{"compound": "Be2ZnCdSi4P8", "space_group": "C2", "method": "PET-OMat-S (machine-learned potential)", "K0 [GPa]": 79}
{"compound": "orthorhombic Ga5U3", "space_group": "Cmmm", "method": "r2SCAN meta-GGA", "K0 [GPa]": 122}